DFT results

otherwise Cl-passivated Ge(001)-2×1 surface, reaction GeCl2(g) → GeCl2* (addition to dangling bonds; the Ge atom bridges the two sites) at the two atoms of one dimer (bare Ge and bare Ge), 2.56 nm² surface cell / HSE06-D3(BJ)//r²SCAN+rVV10 (remark: not checked against measurements; one of the step's bonds has already formed) / reactant adsorption energy (negative if bound): -0.78 eV